Simulation summary

With optB88-vdW//rev-vdW-DF2, we obtain for surface decomposition of WCl2* to WCl* + Cl* on the Si termination of tetragonal-phase WSi2(112) (remark: this method puts whole depositions too far uphill) a reaction energy (each species adsorbed separately) of -0.41 eV.
With RPBE//rev-vdW-DF2, we obtain for the reaction Ru(cod)(CO)2* → Ru(CO)2* + cod* on Ru(0001) (cod: 1,5-cyclooctadiene) (remark: this method puts whole depositions too far uphill) a reaction energy (each species adsorbed separately) of 0.77 eV.
With rev-vdW-DF2 on r2SCAN+rVV10 geometries, we obtain for the reaction Hf-O + H2O → Hf-OH + H-O of one molecule with one Hf-O bond in vitreous Hf2Si2O5N2 (one representative bond, length 2.36 Å, reacting Hf center with 6 O and 1 N neighbors, departing O with 3 Hf at 91° and 124° relative to the bond) (remark: the same calculation in r2SCAN+rVV10 missed its lab check on reaction energies; a learned potential made the glass; other bonds change too; the search is unsure in glasses with a metal) a reaction energy (from the free gas and the empty glass, negative if favourable) of 1.00 eV.
Calculations on CH3CH2CH2CH3* → CH3CH2CH2CH2* + H* on Rh(111) with r2SCAN+rVV10//rev-vdW-DF2 (remark: not checked against measurements; the slab's lower magnetic state isn't used) yield a reaction energy (each species adsorbed separately) of -0.04 eV.
With optB88-vdW//r2SCAN+rVV10, we obtain for the reaction O-H* + Si2Cl6 → O-SiCl3* + SiHCl3 on a-SiO2 slab with 4.1 surface OH per nm² (1.45 nm² surface unit cell) (remark: not checked against measurements; one patch of a glass that a learned potential made; the slab has a lower form) a reaction energy (from the separated reactants to the adsorbed products) of -2.21 eV, a reaction energy (from the separated reactants to the separated products) of -1.38 eV, a reaction energy (from the separated reactants to the separated products, with the surface annealed) of -1.55 eV and a desorption energy of the gaseous product of 0.82 eV.
Calculations on the CH3CH2CH3* → CH3CH2CH2* + H* step on the Si-terminated RhSi(011) slab (MnP prototype, axes b < a < c) with r2SCAN+rVV10//rev-vdW-DF2 (remark: not checked against measurements) yield a reaction energy (each species adsorbed separately) of -0.42 eV.
With optB88-vdW//rev-vdW-DF2, we obtain for the reaction cyclo[C(CH2CH3)(O)CHCHCHCH]* → CH3CH2C(O)CHCHCHCH* on Ni(111) (remark: not checked against measurements) a reaction energy (each species adsorbed separately) of -0.23 eV.
With r2SCAN+rVV10, we obtain for the reaction Mo(CO)6 → Mo(CO)5* + CO* at a full inhibitor layer of 2,2,6,6-tetramethyl-3,5-heptanedione (enol) (bound by Hthd → C11H19O2* + ½ H2; 1.3 per nm²) on clean tungsten (110) surface (1.48 nm² surface unit cell) (remark: not checked against measurements) a reaction energy (from the separated reactants to the adsorbed products) of -3.88 eV.